First-principles data

We ran r2SCAN meta-GGA on tetragonal ordered Hf<sub>0.5</sub>Ti<sub>0.5</sub>C (space group I4<sub>1</sub>/amd) and found that its lowest optical phonon at the zone centre (negative if imaginary) is 171.7 cm⁻¹.
When cubic ordered YCd<sub>0.25</sub>Hg<sub>0.75</sub> (space group Im-3m) is calculated with DFT (PBEsol), the energy of formation is -0.6 eV/atom.